HSE06 hybrid DFT predicts that the (110) surface of ZrCu₂S₃ (space group C2/m) (t_film = 10.9 Å) has an electron affinity of 4.35 eV. HSE12s gives the (100) surface of ordered K₀.₆Na₀.₄I (space group Immm) (t_film = 9.5 Å) an electron affinity of 1.88 eV.